First-principles data

cubic PbZrRu2 (Fm-3m) by DFT-HSE06 => calculated Eg 0.16 eV
monoclinic CePbBa2O6 (110) surface (P2_1/c) by DFT-r2SCAN => specific surface energy 0.90 J/m^2
rhombohedral MnFeVSb2P6O24 (R3) by r2SCAN+U => G-modulus 46 GPa, Young's modulus (Y) 113 GPa
trigonal Mg20Sb13 (P-3) by r2SCAN+rVV10 (remark: with most of the surface rearranged) => elongation of the equilibrium crystal shape 1, degree of flatness of the equilibrium particle shape 1.05, weighted surface energy γ̄ (Wulff shape) 0.63 J/m^2, formation energy of a 5 nm nanoparticle -0.324 eV/atom, sphericity Ψ of the equilibrium particle shape 0.93